Calculated properties

According to r2SCAN, the Si_W defect in cubic W (Pm-3n) (the lowest of the inequivalent sites) has a Bader charge of Si of -0.62 e, a magnetic moment of Si of 0 μB, a relaxation volume of -4.6 Å³ and a shortest Si-W distance of 2.79 Å. According to r2SCAN, a native C interstitial paired with a vanadium substitutional on Si in 4H-SiC (4H polytype, charge +3, on the Si site with 4 C at 1.88 to 1.89 Å) has a Bader charge of Si (mean over 2 atoms 3.0 Å from the defect's centre) of 2.73 e, a Bader charge of Si (mean over 2 atoms 3.2 Å from the defect's centre) of 2.67 e, a Bader charge of Si (mean over 2 atoms 3.3 Å from the defect's centre) of 2.73 e and a Bader charge of C (mean over 2 atoms 3.7 Å from the defect's centre) of -2.73 e. According to r2SCAN on r2SCAN+rVV10 geometries, a Si atom (in C2H8NSi; bonded to 2 H and N, and to N of the surface) of reacted SiH3(NMe2) (split into C2H8NSi (on N and Si) and H (on Si)) on bare (0001) β-Si3N4 (coverage 0.67 per nm²) (remark: the surface is metastable, as it has a lower form; other products may be lower) has a Bader charge of Si (ground state) of 2.82 e, a Bader charge of Si (with the core hole, counting its charge) of 2.30 e and an adsorbate's gain of Bader electrons with the core hole (which overstates the charge transfer) of 0.43. According to r2SCAN on r2SCAN+rVV10 geometries, a surface Si atom (bonded to H and 3 Si; 1.1 Å below the adsorbate-free surface's top heavy atom) beside reacted EtSH (split into C2H5S (on Si) and H (on Si)) on bare Si(111), with adatoms and rest atoms (2×2) (coverage 0.65 per nm²) (remark: the real surface's full reconstruction is left out; other products may be lower) has a Bader charge of Si (ground state) of 0.71 e and a Bader charge of Si (with the core hole, counting its charge) of -0.81 e.